* ZrO2 [Ccce], under +2% of biaxial strain in the (110) plane: DFT (PBEsol) length of lattice vector a 5.010 Å, unit cell dimension b 5.174 Å, lattice constant c 5.280 Å